First-principles data

Within PBEsol, Ba2Cd2Se3SO16 (P1) is found to have a formation energy referenced to the R-3 phases of BaCdS₂O₈ and BaCdSe₂O₈ of 1.801 meV atom⁻¹.